Computed values

At the DFT (PBEsol) level, KSnAs [P63mc, #186] (keeping the KSnSb lattice) (remark: doubtful: the gap is so narrow that the bands may be inverted) shows a hole mass (harmonic mean over directions) of 0.342 m_e.

At the mTASK level, C6H4ClNO [P21, #4] (under 1.5 GPa) (remark: doubtful) shows a hole mass (harmonic mean over directions) of 5.975 m_e.

At the r2SCAN meta-GGA level, CaK2I4 [C2/m, #12] (keeping the CaTl2I4 lattice) shows a hole mass (harmonic mean over directions) of 1.416 m_e, a shear modulus (Hill average) of 7.32 GPa, a Young's modulus (Hill average) of 18.38 GPa, a Poisson's ratio (Hill average) of 0.255 and a longitudinal speed of sound in a polycrystal of 2.521 km/s.

At the DFT (PBEsol) level, Cd2Mg3S3Se2 [Imm2, #44] (ε_biax = -0.8% in the (010) plane) shows a hole mass (harmonic mean over directions) of 0.465 m_e, an energy relative to the unstrained cell of 0.889 meV/atom and a mean in-plane stress, positive in tension of -0.644 GPa.

According to DFT (PBEsol), RbVN2 [Fd-3m, #227] (remark: doubtful) has a hole mass (harmonic mean over directions) of 0.254 m_e.

At the DFT (PBEsol) level, BaSr3Zr4O12 [P-42m, #111] (ε_biax = +0.5% in the (001) plane) (remark: doubtful) shows a hole mass (harmonic mean over directions) of 3.249 m_e.

According to LDA+U, 1T-Gd2CCl2 (remark: doubtful: the gap is so narrow that the bands may be inverted) has a hole mass (harmonic mean over directions) of 0.875 m_e.

At the r2SCAN meta-GGA level, rhombohedral Lu6MoO12 [R-3, #148] shows a hole mass (harmonic mean over directions) of 2.091 m_e.

According to LMBJ, S2As2O9 [P21/c] (remark: doubtful) has a hole mass (harmonic mean over directions) of 2.872 m_e.

At the OFR2 level, CO2-III [Cmce, #64] shows a hole mass (harmonic mean over directions) of 3.229 m_e.

At the mBEEF level, PbHg2ZnTe4 [R3m] (remark: doubtful: the gap is so narrow that the bands may be inverted) shows a hole mass (harmonic mean over directions) of 0.182 m_e.

According to DFT (PBEsol), InB3N4 [Amm2, #38] (ε_biax = +0.75% in the (010) plane) has a hole mass (harmonic mean over directions) of 0.566 m_e, an energy relative to the unstrained cell of 1.397 meV/atom and a mean in-plane stress, positive in tension of 3.266 GPa.